Q: What does anisotropic Eliashberg theory in PBEsol give for LiPb3 in Pm-3m, No. 221?
A: The T_c (aniso. Eliashberg) is 4.8 K.

Task: estimate the r2SCAN result for SrCuZnH in P4/nmm.
Answer: crystallographic density D_x 4.82 g/cm^3, cohesive energy E_c 2.62 eV atom⁻¹ and electronic DOS g(E_F) 0.33 per eV per atom

Task: estimate the r2SCAN result for LiZrP in P63/mmc, No. 194.
Answer: crystallographic density D_x 4.81 g/cm^3, cohesive energy E_c 4.49 eV atom⁻¹ and electronic DOS g(E_F) 0.313 per eV per atom

Task: estimate the PBEsol result for wurtzite LiF.
Answer: maximum longitudinal piezoelectric constant e_33 0.95 C/m², maximum longitudinal piezoelectric strain coefficient 31.2 pC/N, maximum longitudinal piezoelectric voltage coefficient 369.5 mV m/N, largest shear piezoelectric strain constant 36.3 pC/N, d_h 4.9 pC/N and maximum electromechanical coupling coefficient k_t² 23.7 %

Task: estimate the r2SCAN result for LiNbRhIn in F-43m, No. 216.
Answer: crystallographic density D_x 8.39 g/cm^3, decomposition energy (negative if stable) -24 meV atom⁻¹ and cohesive energy E_c 4.41 eV atom⁻¹

Q: What does PBEsol give for BaZrCl6 in R-3, No. 148?
A: The crystallographic density D_x is 3.05 g/cm^3.
In the lab, BaZrCl6 (phase not stated) shows a density of 3.15 g/cm³ (298 K).

Task: estimate the r2SCAN, from the Fermi surface result for MoSi2-type Zr2Cu.
Answer: ⟨ħω_p⟩ 3.82 eV

Task: estimate the r2SCAN, from the Fermi surface result for ThOs2Si2 in I4/mmm.
Answer: ⟨ħω_p⟩ 4.30 eV

Task: estimate the HSE06 result for ThZr(CN2)N2 in Pm, No. 6.
Answer: calculated minimum direct band gap 3.74 eV

Task: estimate the r2SCAN result for SrMn2Sb2 in P-3m1, No. 164.
Answer: magnetic moment per atom 0.00 μB per atom

Q: What does PBEsol give for LaRu2As2 in I4/mmm?
A: The ρ_el-ph (T = 300 K, lowest-resistivity direction) is 26.71 uOhm cm, the ratio of the resistivity along the least conductive direction to that along the most conductive is 5.08, the electron-phonon resistivity at 77 K in the Ziman approximation is 12.32 uOhm cm, the temperature coefficient of the phonon-limited resistivity at 300 K is 0.34 % per K, the Drude relaxation time at 300 K is 5.6 fs and the Drude plasma frequency ω_p from PBEsol is 3.91 eV.

Q: What does at 0 K, r2SCAN give for LiZnVO4 in R3, No. 146?
A: The maximum clamped Pockels coefficient r^S is 0.35 pm/V, the clamped n³r along the optimal direction is 2.2 pm/V and the maximum clamped n³r/ε (ε along the applied field) is 0.30 pm/V.

Task: estimate the r2SCAN result for KHTeO3 in P21, No. 4.
Answer: volume 16.7 Å^3/atom

Task: estimate the PBEsol result for SrGa4 in I4/mmm, No. 139.
Answer: 300 K nanowire resistivity for a square cross section 8 nm on a side 36.7 uOhm cm

Task: estimate the r2SCAN+rVV10 result for HgSnCl2 in P-3m1, No. 164.
Answer: crystallographic density D_x 3.82 g/cm^3, decomposition energy (negative if stable) 409 meV atom⁻¹ and cohesive energy E_c 2.21 eV atom⁻¹

Task: estimate the r2SCAN result for AlSnSbO6 in P312.
Answer: electron density-of-states effective mass 0.26 m_0, minimum directional electron effective mass 0.27 m_0, heaviest principal electron mass 0.27 m_0, vertical energy gap from the conduction band edge to the next band up 4.92 eV, m*_DOS,h 16.65 m_0 and minimum eigenvalue of the hole effective-mass tensor 1.51 m_0

Task: estimate the r2SCAN+rVV10 result for CdZnSe2 in P3m1.
Answer: calculated Kane parameter E_p for the transition across the lowest direct bandgap 4.47 eV and calculated optical absorption edge minus bandgap 0.17 eV

Q: What does r2SCAN give for LuSBr in R-3m, No. 166?
A: The formation energy from the elements is -2.12 eV atom⁻¹.

Q: What does PBEsol give for CsCl-type LiPd in Pm-3m, No. 221?
A: The 300 K nanowire resistivity for a square cross section 8 nm on a side is 12.5 uOhm cm.

Task: estimate the r2SCAN result for MoTeSe in Pnma, No. 62.
Answer: formation energy from the elements -0.51 eV atom⁻¹

Q: What does r2SCAN give for TiO(OH)2 in Pbam, No. 55?
A: The ε_∞ is 5.09, the wavenumber of the softest optical phonon is -335 cm-1, the highest zone-centre phonon wavenumber with the longitudinal-optical (LO) correction is 3343 cm-1, the maximum principal refractive index n_max is 2.75 and the largest principal value of Z*(Ti) is 10.48 e.

Q: What does r2SCAN+rVV10 give for K2BaSiTe4 in I-42m, No. 121?
A: The crystallographic density D_x is 4.37 g/cm^3, the decomposition energy (negative if stable) is 23 meV atom⁻¹ and the cohesive energy E_c is 3.46 eV atom⁻¹.

Q: What does DD-RSH-CAM with spin-orbit coupling give for Zn2P2Se6 in P-31m, No. 162?
A: The calculated band gap E_g is 2.38 eV.

Task: estimate the r2SCAN result for BaHS(BH4) in Cm.
Answer: volume 14.7 Å^3/atom